Calculated properties

According to r²SCAN, dissolved Mg in Ta4N5 [I4/m] (rich limits set by the pure elements or spontaneous vacancies, ignoring other compounds) (remark: not checked against measurements; this route is in doubt) has an activation energy for interstitial diffusion at equilibrium under Ta-rich conditions, referenced to the most stable site of 4.48 eV and an activation energy for interstitial diffusion at equilibrium under N-rich conditions, referenced to the most stable site of 6.19 eV.

At the HSE level, Cd<sub>Ga</sub>–V<sub>N</sub> in GaN (charge +1, spin 1/2, about Cs symmetry, nucleus: Ga with 4 N at 1.93 to 1.98 Å, 5.45 Å from the atom with the most spin, mean of 2 alike) (remark: this charge is never the stable one; rough, as it's sensitive to the k-mesh; the isotropic part lacks core polarization) shows a gallium-69 contact hyperfine constant of 17.6 MHz and a ⁶⁹Ga anisotropic hyperfine parameter b (A∥ = a + 2b) of 1.71 MHz.

At the RPBE on rescaled r²SCAN geometries level, a freestanding (10-11) thin film (t = 0.63 nm) of Re [P6<sub>3</sub>/mmc] (6-atomic-layer slab, Re termination on both sides, each cut 0.35 Å above the adjacent layer, 300 K, current ∥ [11-2-3]) (remark: not checked against measurements) shows a conductance per unit width in the ballistic limit of 7.18 G₀/nm, a G<sub>ballistic</sub>/A of 0.873 ×10¹⁵ S/m², a ballistic conductance per unit area relative to bulk of 0.633 and a (σ/τ)/(σ/τ)_bulk at equal constant τ of 0.277.

At the r²SCAN+rVV10//rev-vdW-DF2 level, Mo(acac)3(ads) on Mo(110) at a precoverage of 14.3 Zn nm⁻² (1.75 nm² cell, acac: acetylacetonate) (remark: the same calculation in rev-vdW-DF2 missed its lab check on clean surfaces) shows a binding energy to the surface (negative if bound) of -0.79 eV.